First-principles data

We ran DFT (PBEsol) on InAl2As3 [Imm2] (+2% uniaxial strain along [001]) and found that its electron band mass is 0.07 m_0.

When PdS2Br6 [P-1] (at 4 GPa) is calculated with r2SCAN+rVV10, the electron band mass is 0.49 m_0.

We ran GLLB-SC on Zr2HfSe6 [P-31c, #163] and found that its electron band mass is 0.54 m_0.

We ran GLLB-SC on HfO2 [Pbcn] (-0.75% uniaxial strain along [001]) and found that its electron band mass is 1.08 m_0.

When CHP5O3 [Cc] is calculated with r2SCAN+D3(BJ), the electron band mass is 0.94 m_0.

When Al4Ga2AsSb5 [Pmm2, #25] is calculated with optB88-vdW (remark: doubtful), the electron band mass is 0.14 m_0.

We ran DFT (r2SCAN) on platinum(II) sulfide [P42/mmc, #131] ((001) biaxial strain, ε = -0.75%) and found that its electron band mass is 1.07 m_0.

We ran r2SCAN+rVV10 on carbon disulfide [Cmce, #64] (remark: doubtful) and found that its electron band mass is 1.42 m_0.